Calculated properties

| Crystal | Functional | Remark | Result |
|---|---|---|---|
| F-43m AlAs(110) on Fm-3m Mg2Ge(111) | r2SCAN+rVV10 | - | interfacial work of separation 0.73 J m⁻²; minimum atom–atom distance between film and substrate 2.51 Å; interfacial dipole shift 1.57 eV |
| P4/mcc NbTe4(100) on P42/mnm SnO2(110) | r2SCAN+rVV10 | this method failed a lab check: work of separation | interfacial work of separation 0.65 J m⁻² |